DFT results

1. LiTlHPO₃ (space group C2): r2SCAN+rVV10 E_form -1.8 eV/atom
2. CuPt₃(SO₄)₄ (space group P1̄): DFT (r2SCAN) E_form -1.0 eV/atom
3. Sr₃Sn₅ (space group Cmcm): BEEF-vdW E_form -0.6 eV/atom
4. Rb2MgSiTe4 (space group I-42m): r2SCAN+rVV10 E_form -0.9 eV/atom